| Formula | Method | Ti–I distance in the transition state, breaking bond [Å] | Magnitude of the TS imaginary frequency with the slab atoms held fixed [1/cm] | q_Bader(ads) at the TS [e] | Change in forward activation energy on including zero-point energy [eV] |
|---|---|---|---|---|---|
| Ti(HI)(NH)I₃(a) → Ti(NH)I₃(a) + HI(a), TiN(100), N/Ti termination | rev-vdW-DF2 | 3.90 | 80 | -0.92 | -0.02 |